First-principles data

DFT-r2SCAN gives Cu₂ZrGa [P6₃/mmc] a formation energy of -0.37 eV/atom.
DFT-r2SCAN predicts that W5RhIr4 [P4/mmm] has a formation energy of -0.27 eV/atom.
r²SCAN+rVV10 predicts that Cs2CrAs2 [Ibam] has a formation energy of -0.49 eV/atom.
DFT-r2SCAN predicts that LaScZn2In2 [P3m1] has a formation energy of -0.54 eV/atom.
DFT-r2SCAN predicts that Nb2VAlB8 [P6/mmm] has a formation energy of -0.58 eV/atom.
r²SCAN+rVV10 predicts that C14H6N4O7 [P21] has a formation energy of -0.04 eV/atom.
DFT-r2SCAN gives Er₂Nb₃Ge₄ [Pnma] a formation energy of -0.83 eV/atom.
DFT-r2SCAN predicts that Na₄Pu₃ZrS₈ [R-3m] has a formation energy of -1.88 eV/atom.
r²SCAN+rVV10 predicts that C₄H₅AgN₄S₂ [P-1] has a formation energy of 0.01 eV/atom.
r²SCAN+U predicts that CaLaCuGaO₅ [Cm] has a formation energy of -2.58 eV/atom.
DFT-r2SCAN predicts that SrFeGa₄ [Pmma] has a formation energy of -0.26 eV/atom.
r²SCAN+U predicts that Ca2TaMoO6 [P21/m] has a formation energy of -3.08 eV/atom.